* amorphous GeSe, reaction Ge-Ge + H2 → Ge-H + H-Ge of one molecule with one Ge-Ge bond, at one 2.65 Å bond picked for a low transition state, with the attacked Ge bonded to 2 Se and 2 Ge, and the leaving Ge to 2 Se and 2 Ge at angles of 92°, 114° and 116° to the bond, in the product: r2SCAN+rVV10 (remark: a learned potential made the glass) Bader charge of the attacked Ge 0.81 e, Bader charge of the leaving Ge 0.68 e, Bader charge of the molecule's attacking H -0.26 e, Bader charge of the transferred H -0.33 e